DFT results

Calculations on Nb2Hf4KN9 (space group No. 63) with DFT (r2SCAN) yield an incompressibility of 79 GPa.
With DFT (r2SCAN), we obtain for Ag3Ge5P6 (space group No. 217) an incompressibility of 73 GPa.
With DFT (r2SCAN), we obtain for InAu5Cu2 (space group No. 139) an incompressibility of 142 GPa.
Calculations on ZnNi2O5 (space group No. 12) with DFT (r2SCAN) yield an incompressibility of 97 GPa.
Calculations on L12 Pd3Y with DFT (r2SCAN) yield an incompressibility of 138 GPa.
Calculations on CrNb5AsTe7 (space group Pm) with DFT (r2SCAN) yield an incompressibility of 57 GPa.
Calculations on Re6Ta16BaAs4 (space group No. 123) with r²SCAN+rVV10 yield an incompressibility of 159 GPa.
Calculations on AlTa3Si5 (space group No. 5) with DFT (PBEsol) yield an incompressibility of 188 GPa.
Calculations on BePdNi (space group No. 129) with r²SCAN+rVV10 yield an incompressibility of 199 GPa.
Calculations on AlAg4Te2I3 (space group No. 119) with r²SCAN+rVV10 yield an incompressibility of 39 GPa.
Calculations on HfAu2MgO4 (space group No. 60) with DFT (r2SCAN) yield an incompressibility of 134 GPa.
Calculations on Al3SbBr6 (space group No. 173) with r²SCAN+rVV10 yield an incompressibility of 10 GPa.
With DFT (r2SCAN), we obtain for CdOHF (space group No. 19) an incompressibility of 87 GPa.
Calculations on La2Th6PaS10 (space group C2/m) with DFT (r2SCAN) yield an incompressibility of 92 GPa.
Calculations on Al6Rh8CsTe2 (space group No. 123) with DFT (r2SCAN) yield an incompressibility of 81 GPa.
With DFT (r2SCAN), we obtain for RuCoLa2 (space group No. 38) an incompressibility of 43 GPa.